First-principles data

Calculations on a Si dangling bond (backed by three Si) near the interface of HfO2/SiO2 on Si(001) (0.6 Å into the Si from interface 4, the lower (001) face of Si against SiO2, total charge 0, reaction: Si-F + H2O → Si-OH + HF) with RPBE (remark: one path at one site in one model; not checked against measurements) yield an initial-state energy EIS referenced to the isolated neutral passivated dangling bond and H2O(g) of 0.97 eV, a transition-state energy relative to the isolated neutral passivated site and gas-phase H2O of 2.22 eV and a ΔE of the final state (reference: passivated site alone at q = 0 and free H2O) of 1.31 eV. Calculations on a Si dangling bond bonded to two C atoms and one N atom near the interface between nitrided SiO2 and 4H-SiC(11-20) (0.6 Å into the 4H-SiC from interface 2, total charge 0, reaction: Si-H + H2O → Si-OH + H2) with HISS (remark: one path at one site in one model; an end point may not be fully relaxed; not checked against measurements) yield an initial-state energy EIS referenced to the isolated neutral passivated dangling bond and H2O(g) of 1.27 eV, a transition-state energy relative to the isolated neutral passivated site and gas-phase H2O of 1.99 eV and a ΔE of the final state (reference: passivated site alone at q = 0 and free H2O) of -0.64 eV. Calculations on a Si dangling bond (backed by two N and one O) near the interface of Si2N2O on Si(001) (3.4 Å into the amorphous Si2N2O from interface 2, total charge 0, reaction: Si-F + H2O → Si-OH + HF) with RPBE (remark: one path at one site in one model; not checked against measurements) yield an initial-state energy EIS referenced to the isolated neutral passivated dangling bond and H2O(g) of 1.09 eV. With HISS, we obtain for a Si DB (back bonds: 2 Ge, 1 O) near the HfO2/SiO2/Si0.75Ge0.25(001) interface (Si0.75Ge0.25 pseudomorphic to Si) (0.4 Å into the Si0.75Ge0.25 from interface 4, the lower (001) face of Si0.75Ge0.25 against SiO2, total charge 0, reaction: among the atoms of Si-Cl + H2O, a step that breaks Si-Cl and forms Si-O, Hf-Cl and Cl-H) (remark: one path at one site in one model; the reactants have a lower arrangement; not checked against measurements) an initial-state energy EIS referenced to the isolated neutral passivated dangling bond and H2O(g) of 0.37 eV.